Formula; Space group; Method; Remark; ΔEf [eV/atom]
CuAlSiO₄; No. 74; PBEsol+D3(BJ); doubtful: it includes the strain energy of another functional's geometry; -2.20
Ba₂HgO₂Br₂; No. 12; r²SCAN+D3(BJ); doubtful: it includes the strain energy of another functional's geometry; -2.28